HSE06 hybrid DFT predicts that La+Ta co-substituted Hf₀.₅Zr₀.₅O₂ with the tetragonal P42/nmc structure (cation-site fractions: 3.12% La, 3.12% Ta) (stress-free, one quasi-random Hf15Zr15LaTaO64 cell) (remark: not checked against measurements) has a ⟨ε_∞⟩ of 4.60. HSE06 hybrid DFT predicts that monoclinic (P21/c) HfO2 with N on 1.56% of the anion sites and F on 1.56% of the anion sites (stress-free, Hf32O62NF cell) (remark: not checked against measurements) has a ⟨ε_∞⟩ of 4.28. DFT (PBEsol) gives t-phase Hf₀.₅Zr₀.₅O₂ (space group P42/nmc) with 12.5 cation% Ti (clamped to the polar phase's (001) plane at +2% biaxial strain, in its own lowest orientation, one quasi-random Hf14Zr14Ti4O64 cell) (remark: not checked against measurements; the tetragonal cell is distorted, and is tetragonal only on average) a ⟨ε_∞⟩ of 5.40. r2SCAN meta-GGA gives ZrO₂ with the monoclinic P21/c structure and dual cation substitution by Zn (3.12%) and W (3.12%) (stress-free, one quasi-random Zr30ZnWO64 cell) (remark: not checked against measurements) a ⟨ε_∞⟩ of 4.91. DFT (PBEsol) predicts that tetragonal (P42/nmc) ZrO2 with Sc on 6.25% of the cation sites and Ta on 6.25% of the cation sites (stress-free, one quasi-random Zr28Sc2Ta2O64 cell) (remark: not checked against measurements) has a ⟨ε_∞⟩ of 5.58. r2SCAN+rVV10 predicts that the tetragonal (P42/nmc) phase of ZrO₂ doped with Al on 6.25% of cation sites, with 1.56% of the O sites vacant for charge compensation (clamped to the polar phase's (111) plane at -1% biaxial strain, in its own lowest orientation, one quasi-random Zr30Al2O63 cell) (remark: not checked against measurements) has a ⟨ε_∞⟩ of 4.96. r2SCAN+rVV10 predicts that tetragonal (P42/nmc) HfO2 with Y on 12.5% of the cation sites and compensating vacancies on 3.12% of the O sites, with the dopants filling adjacent cation planes in turn, normal to the polar phase's c axis (stress-free, Hf28Y4O62 cell) (remark: not checked against measurements; the tetragonal cell is distorted, and is tetragonal only on average) has a ⟨ε_∞⟩ of 4.61. DFT (PBEsol) gives La,Ge-codoped m-HfO₂ (P21/c), 12.5% La and 6.25% Ge per cation site, compensating V_O on 3.12% of O sites (stress-free, one quasi-random Hf26La4Ge2O62 cell) (remark: not checked against measurements) a ⟨ε_∞⟩ of 4.91. DFT (PBEsol) gives monoclinic (P21/c) HfO2 with Ce on 12.5% of the cation sites (stress-free, one quasi-random Hf28Ce4O64 cell) (remark: not checked against measurements) a ⟨ε_∞⟩ of 5.26. r2SCAN meta-GGA predicts that monoclinic (P21/c) HfO2 with Dy on 12.5% of the cation sites and compensating vacancies on 3.12% of the O sites (stress-free, one quasi-random Hf28Dy4O62 cell) (remark: not checked against measurements) has a ⟨ε_∞⟩ of 4.44. r2SCAN meta-GGA predicts that Pca2_1 HfO₂:(La,Ti) with 12.5% La and 6.25% Ti on the cation sublattice and 3.12% charge-compensating V_O on the O sublattice (stress-free, one quasi-random Hf26La4Ti2O62 cell) (remark: not checked against measurements; the polar phase is strongly distorted) has a ⟨ε_∞⟩ of 4.71. DFT-LDA gives monoclinic ZrO₂ (space group P21/c) with 6.25% Si on the cation sublattice, the dopants stacked plane by plane in adjacent cation planes perpendicular to the c axis of the polar phase (stress-free, Zr30Si2O64 cell) (remark: not checked against measurements) a ⟨ε_∞⟩ of 5.14. r2SCAN meta-GGA predicts that tetragonal (P42/nmc) HfO2 with Ce on 12.5% of the cation sites (clamped to the polar phase's (111) plane at +2% biaxial strain, in its own lowest orientation, one quasi-random Hf28Ce4O64 cell) (remark: not checked against measurements; the tetragonal cell is distorted, and is tetragonal only on average) has a ⟨ε_∞⟩ of 5.00. r2SCAN+rVV10 predicts that Pca2_1 ZrO₂:(Gd,Sc) with 3.12% Gd and 3.12% Sc on the cation sublattice and 1.56% charge-compensating V_O on the O sublattice (stress-free, one quasi-random Zr30GdScO63 cell) (remark: not checked against measurements) has a ⟨ε_∞⟩ of 4.99. DFT-LDA gives t-ZrO₂ (space group P42/nmc) co-doped with 6.25% Y and 3.12% Si on cation sites plus 1.56% compensating V_O per O site (stress-free, one quasi-random Zr29Y2SiO63 cell) (remark: not checked against measurements) a ⟨ε_∞⟩ of 5.40. DFT (PBEsol) predicts that the tetragonal (P42/nmc) phase of Hf₀.₅Zr₀.₅O₂ doped with Ca on 3.12% of cation sites, with 1.56% of the O sites vacant for charge compensation (stress-free, one quasi-random Zr16Hf15CaO63 cell) (remark: not checked against measurements) has a ⟨ε_∞⟩ of 5.32. DFT-LDA predicts that polar orthorhombic (Pca21) HfO2 with Zr on 50% of the cation sites, with the dopants filling adjacent cation planes in turn, normal to the polar phase's c axis (stress-free, Hf16Zr16O64 cell) (remark: not checked against measurements) has a ⟨ε_∞⟩ of 5.33. r2SCAN+rVV10 gives tetragonal (P42/nmc) HfO2 with Ba on 3.12% of the cation sites and Nb on 6.25% of the cation sites (stress-free, one quasi-random Hf29Nb2BaO64 cell) (remark: not checked against measurements; the tetragonal cell is distorted, and is tetragonal only on average) a ⟨ε_∞⟩ of 4.86. r2SCAN+rVV10 predicts that monoclinic (P21/c) Hf0.5Zr0.5O2 with Bi on 12.5% of the cation sites and compensating vacancies on 3.12% of the O sites (stress-free, one quasi-random Hf14Zr14Bi4O62 cell) (remark: not checked against measurements) has a ⟨ε_∞⟩ of 4.86. r2SCAN+rVV10 gives t-phase Hf₀.₅Zr₀.₅O₂ (space group P42/nmc) with 12.5 cation% Te (stress-free, one quasi-random Hf14Zr14Te4O64 cell) (remark: not checked against measurements; the tetragonal cell is distorted, and is tetragonal only on average; the cell is held, and may deform if free) a ⟨ε_∞⟩ of 5.12. DFT (PBEsol) predicts that monoclinic (P21/c) Hf0.5Zr0.5O2 with Mn on 6.25% of the cation sites and compensating vacancies on 3.12% of the O sites (stress-free, one quasi-random Hf15Zr15Mn2O62 cell) (remark: not checked against measurements) has a ⟨ε_∞⟩ of 5.13. r2SCAN+rVV10 predicts that tetragonal (P42/nmc) HfO2 with C on 3.12% of the cation sites (stress-free, one quasi-random Hf31CO64 cell) (remark: not checked against measurements; the tetragonal cell is distorted, and is tetragonal only on average) has a ⟨ε_∞⟩ of 4.66. r2SCAN+rVV10 predicts that monoclinic P21/c ZrO₂ doped with 6.25% C on the cation sites (stress-free, one quasi-random Zr30C2O64 cell) (remark: not checked against measurements) has a ⟨ε_∞⟩ of 4.70. DFT-LDA gives the tetragonal (P42/nmc) phase of Hf₀.₂₅Zr₀.₇₅O₂ doped with Sr on 3.12% of cation sites, with 1.56% of the O sites vacant for charge compensation (stress-free, one quasi-random Zr24Hf7SrO63 cell) (remark: not checked against measurements) a ⟨ε_∞⟩ of 5.44.